Calculated properties

Ni2Sc2Te5 [R-3m] / r2SCAN+rVV10 / volume: 25.0 Å³/atom
Zr3Be3Si2B [P-62m] / DFT-r2SCAN / formation energy: -0.74 eV/atom
Li2Cu2O3 [C2, No. 5] / r2SCAN+U / volume: 9.6 Å³/atom
Fe3As [P63/mmc] / DFT-r2SCAN / magnetisation μ0M in r2SCAN: 1.88 T
Cs5AgS2 [P21/c, No. 14] / DFT-HSE06 / theoretical least direct gap: 2.26 eV / theoretical band gap with spin-orbit coupling: 2.22 eV
ScMo3O6 [Ia-3] / r2SCAN+U / gain of a non-collinear order over the lowest collinear one: 1.5 meV per magnetic atom / gain of a non-collinear order with the crystal held: 5.3 meV per magnetic atom / gain of a non-coplanar order over the lowest flat or collinear one: 0.9 meV per magnetic atom / gain of the lowest order found, collinear or not, over the try's own: 1.5 meV per magnetic atom / angle between the nearest spins that lie on no one line: 120 ° / net moment per magnetic atom with spins free to turn: 0.00 μB
Ga2O2(SeO3) [C2/m, No. 12] / r2SCAN+rVV10 / volume: 11.8 Å³/atom
Mn2Fe2OsF15 [R-3c, No. 167] / r2SCAN+U / bulk modulus: 20 GPa
LaPd5 (10-12) surface [P6/mmm, No. 191] / DFT-r2SCAN / surface energy: 1.57 J/m2
MgCoTe3 [P21, No. 4] / r2SCAN+rVV10 / density: 6.02 g/cm³ / energy above competing phases: 61 meV/atom / cohesive energy: 3.33 eV/atom / states at Fermi level: 0.16 per eV per atom
La2Pd12Si7 [P-3, No. 147] / DFT-r2SCAN / shear modulus: 57 GPa / Young's modulus: 152 GPa
Be2CO4 (100) surface [I-42d, No. 122] / DFT-r2SCAN / surface energy: 0.99 J/m2